{"formula": "rhombohedral BiAlO3", "case": "Al-site As (AsAl), substitution level 1/8", "xc": "DFT-r2SCAN", "onset of strong absorption (10 per μm) [eV]": 4.036, "reflectance at 589 nm [%]": 17.94, "refractive index at 589 nm": 2.470, "extinction coefficient at 589 nm": 0.000, "refractive index at 193 nm": 2.395, "extinction coefficient at 193 nm": 1.763}
{"formula": "FeTaO4", "sg": "C2/m", "xc": "DFT-HSE06", "onset of strong absorption (10 per μm) [eV]": 4.603, "reflectance at 589 nm [%]": 12.50, "refractive index at 589 nm": 2.094, "extinction coefficient at 589 nm": 0.000, "refractive index at 193 nm": 2.175, "extinction coefficient at 193 nm": 0.792}
{"formula": "HgGeO3", "sg": "R-3c", "xc": "DFT-HSE06", "onset of strong absorption (10 per μm) [eV]": 4.118, "reflectance at 589 nm [%]": 13.89, "refractive index at 589 nm": 2.188, "extinction coefficient at 589 nm": 0.002, "refractive index at 193 nm": 2.374, "extinction coefficient at 193 nm": 0.899}
{"formula": "LiCuRuBr6", "sg": "R3", "xc": "rev-vdW-DF2", "onset of strong absorption (10 per μm) [eV]": 0.294, "reflectance at 589 nm [%]": 20.52, "refractive index at 589 nm": 2.372, "extinction coefficient at 589 nm": 0.753, "refractive index at 193 nm": 2.086, "extinction coefficient at 193 nm": 0.764}
{"formula": "SrTe3", "sg": "P-421m", "xc": "B3LYP", "onset of strong absorption (10 per μm) [eV]": 2.381, "reflectance at 589 nm [%]": 38.19, "refractive index at 589 nm": 4.222, "extinction coefficient at 589 nm": 0.230, "refractive index at 193 nm": 1.567, "extinction coefficient at 193 nm": 1.987}
{"formula": "SrCaMg4Al4N8", "sg": "P1", "xc": "MS2", "onset of strong absorption (10 per μm) [eV]": 3.736, "reflectance at 589 nm [%]": 16.22, "refractive index at 589 nm": 2.349, "extinction coefficient at 589 nm": 0.000, "refractive index at 193 nm": 2.179, "extinction coefficient at 193 nm": 1.180}
{"formula": "In5Sb2PS3", "sg": "Pmm2", "xc": "sX-LDA", "onset of strong absorption (10 per μm) [eV]": 2.093, "reflectance at 589 nm [%]": 29.32, "refractive index at 589 nm": 3.286, "extinction coefficient at 589 nm": 0.474, "refractive index at 193 nm": 1.282, "extinction coefficient at 193 nm": 2.033}
{"formula": "Cu2HfS3", "sg": "P21/m", "xc": "B1WC", "onset of strong absorption (10 per μm) [eV]": 2.684, "reflectance at 589 nm [%]": 27.64, "refractive index at 589 nm": 3.205, "extinction coefficient at 589 nm": 0.190, "refractive index at 193 nm": 2.040, "extinction coefficient at 193 nm": 1.321}
{"formula": "Ag4B4TeSSe6", "sg": "P1", "xc": "DFT-r2SCAN", "onset of strong absorption (10 per μm) [eV]": 2.670, "reflectance at 589 nm [%]": 28.81, "refractive index at 589 nm": 3.318, "extinction coefficient at 589 nm": 0.017, "refractive index at 193 nm": 2.024, "extinction coefficient at 193 nm": 1.900}
{"formula": "ZnCd4SeS4", "sg": "P1", "xc": "DFT-PBEsol", "onset of strong absorption (10 per μm) [eV]": 2.708, "reflectance at 589 nm [%]": 22.33, "refractive index at 589 nm": 2.756, "extinction coefficient at 589 nm": 0.295, "refractive index at 193 nm": 1.950, "extinction coefficient at 193 nm": 1.766}
{"formula": "Ba3PdO4", "sg": "I4/mmm", "xc": "DFT-r2SCAN", "onset of strong absorption (10 per μm) [eV]": 3.536, "reflectance at 589 nm [%]": 17.55, "refractive index at 589 nm": 2.442, "extinction coefficient at 589 nm": 0.000, "refractive index at 193 nm": 1.983, "extinction coefficient at 193 nm": 0.816}
{"formula": "CsTl3K4S4", "sg": "Pm", "xc": "DFT-HSE06", "onset of strong absorption (10 per μm) [eV]": 3.017, "reflectance at 589 nm [%]": 18.73, "refractive index at 589 nm": 2.526, "extinction coefficient at 589 nm": 0.000, "refractive index at 193 nm": 1.033, "extinction coefficient at 193 nm": 1.153}
{"formula": "Cd2ZnHg3S3Se3", "sg": "Cm", "xc": "DFT-HSE06", "onset of strong absorption (10 per μm) [eV]": 2.451, "refractive index at 193 nm": 2.548, "extinction coefficient at 193 nm": 1.646}
{"formula": "Ba2Au4SiGeS4Se4", "sg": "P2", "xc": "TASK", "onset of strong absorption (10 per μm) [eV]": 3.521, "reflectance at 589 nm [%]": 18.69, "refractive index at 589 nm": 2.523, "extinction coefficient at 589 nm": 0.006, "refractive index at 193 nm": 2.312, "extinction coefficient at 193 nm": 1.466}
{"formula": "In2CrO6", "sg": "I-42m", "xc": "DFT-PBEsol", "onset of strong absorption (10 per μm) [eV]": 2.631, "reflectance at 589 nm [%]": 23.59, "refractive index at 589 nm": 2.889, "extinction coefficient at 589 nm": 0.020, "refractive index at 193 nm": 2.121}
{"formula": "PdSiS3", "sg": "C2/m", "xc": "TASK", "onset of strong absorption (10 per μm) [eV]": 2.291, "reflectance at 589 nm [%]": 26.92, "refractive index at 589 nm": 3.147, "extinction coefficient at 589 nm": 0.172, "refractive index at 193 nm": 2.221, "extinction coefficient at 193 nm": 0.901}
{"formula": "TeSeO4", "sg": "Ima2", "xc": "DFT-r2SCAN", "onset of strong absorption (10 per μm) [eV]": 3.480, "reflectance at 589 nm [%]": 14.94, "refractive index at 589 nm": 2.260, "extinction coefficient at 589 nm": 0.000, "refractive index at 193 nm": 2.033, "extinction coefficient at 193 nm": 1.081}
{"formula": "Cs2MgZnAg2S4", "sg": "C222", "xc": "DFT-HSE06", "onset of strong absorption (10 per μm) [eV]": 4.173, "reflectance at 589 nm [%]": 12.99, "refractive index at 589 nm": 2.127, "extinction coefficient at 589 nm": 0.000, "refractive index at 193 nm": 2.142, "extinction coefficient at 193 nm": 1.503}
{"formula": "ZnSe", "sg": "P42/mnm", "xc": "AM05", "onset of strong absorption (10 per μm) [eV]": 2.955, "refractive index at 193 nm": 2.231, "extinction coefficient at 193 nm": 2.166, "experimental value": "ZnSe (F-43m): refractive index 2.42 (mid-infrared)"}
{"formula": "Cu2GeSe3", "sg": "Cmc21", "xc": "r2SCAN50", "onset of strong absorption (10 per μm) [eV]": 3.512, "reflectance at 589 nm [%]": 22.77, "refractive index at 589 nm": 2.825, "extinction coefficient at 589 nm": 0.000, "refractive index at 193 nm": 2.669, "extinction coefficient at 193 nm": 1.434}
{"formula": "Yb6O6Se2S", "sg": "P-31m", "xc": "LAK", "onset of strong absorption (10 per μm) [eV]": 4.857, "reflectance at 589 nm [%]": 14.93, "refractive index at 589 nm": 2.260, "extinction coefficient at 589 nm": 0.000, "refractive index at 193 nm": 2.894, "extinction coefficient at 193 nm": 0.837}
{"formula": "CdGeAsP", "sg": "I212121", "xc": "TASK", "onset of strong absorption (10 per μm) [eV]": 2.181, "reflectance at 589 nm [%]": 35.33, "refractive index at 589 nm": 3.901, "extinction coefficient at 589 nm": 0.334, "refractive index at 193 nm": 1.746, "extinction coefficient at 193 nm": 2.346}
{"formula": "Ag2Ga2SSe3", "sg": "C2", "xc": "DFT-PBEsol", "onset of strong absorption (10 per μm) [eV]": 1.978, "reflectance at 589 nm [%]": 33.27, "refractive index at 589 nm": 3.597, "extinction coefficient at 589 nm": 0.656, "refractive index at 193 nm": 1.949, "extinction coefficient at 193 nm": 2.129}
{"formula": "B2AsP", "sg": "P-4m2", "xc": "DFT-HSE06", "onset of strong absorption (10 per μm) [eV]": 4.269, "reflectance at 589 nm [%]": 24.46, "refractive index at 589 nm": 2.957, "extinction coefficient at 589 nm": 0.005, "refractive index at 193 nm": 4.907, "extinction coefficient at 193 nm": 1.961}
{"formula": "CdAl4SbAs3Se", "sg": "Pm", "xc": "B1WC", "onset of strong absorption (10 per μm) [eV]": 3.133, "reflectance at 589 nm [%]": 28.15, "refractive index at 589 nm": 3.260, "extinction coefficient at 589 nm": 0.012, "refractive index at 193 nm": 1.641, "extinction coefficient at 193 nm": 2.827}
{"formula": "Os4SiGe3", "sg": "R3", "xc": "GW (G0W0 from PBEsol)", "onset of strong absorption (10 per μm) [eV]": 1.249, "reflectance at 589 nm [%]": 48.91, "refractive index at 589 nm": 4.944, "extinction coefficient at 589 nm": 1.838, "refractive index at 193 nm": 3.284, "extinction coefficient at 193 nm": 2.423}
{"formula": "M'-type YTaO4", "xc": "mBJ", "onset of strong absorption (10 per μm) [eV]": 5.902, "reflectance at 589 nm [%]": 11.35, "refractive index at 589 nm": 2.016, "extinction coefficient at 589 nm": 0.000, "refractive index at 193 nm": 2.935, "extinction coefficient at 193 nm": 0.736}
{"formula": "Ag2B2SSe3", "sg": "P1", "xc": "TPSS", "onset of strong absorption (10 per μm) [eV]": 2.666, "reflectance at 589 nm [%]": 29.88, "refractive index at 589 nm": 3.411, "extinction coefficient at 589 nm": 0.030, "refractive index at 193 nm": 2.159, "extinction coefficient at 193 nm": 1.926}
{"formula": "Zn4Al3InN4O4", "sg": "P1", "xc": "DFT-PBEsol", "onset of strong absorption (10 per μm) [eV]": 3.240, "reflectance at 589 nm [%]": 16.27, "refractive index at 589 nm": 2.325, "extinction coefficient at 589 nm": 0.226, "refractive index at 193 nm": 2.316, "extinction coefficient at 193 nm": 0.903}
{"formula": "Pb4Sn4Se2Te3S3", "sg": "Pm", "xc": "DFT-r2SCAN", "onset of strong absorption (10 per μm) [eV]": 1.155, "reflectance at 589 nm [%]": 56.25, "refractive index at 589 nm": 4.895, "extinction coefficient at 589 nm": 3.162, "refractive index at 193 nm": 1.215, "extinction coefficient at 193 nm": 1.705}
{"formula": "MgGa2GeN4", "sg": "Amm2", "xc": "mBJ", "onset of strong absorption (10 per μm) [eV]": 4.318, "reflectance at 589 nm [%]": 14.57, "refractive index at 589 nm": 2.233, "extinction coefficient at 589 nm": 0.064, "refractive index at 193 nm": 2.657, "extinction coefficient at 193 nm": 0.492}
{"formula": "pyrochlore Lu2Ge2O7", "sg": "Fd-3m", "xc": "DFT-HSE06", "onset of strong absorption (10 per μm) [eV]": 6.540, "reflectance at 589 nm [%]": 10.59, "refractive index at 589 nm": 1.965, "extinction coefficient at 589 nm": 0.000, "refractive index at 193 nm": 2.385, "extinction coefficient at 193 nm": 0.124}